CaMgTi2O6 in Pmn21 by r²SCAN (remark: doubtful: the cell and its end members may not have kept one structure) → energy of mixing from CaTiO3 and MgTiO3 in the Pnma structure 24.17 meV/atom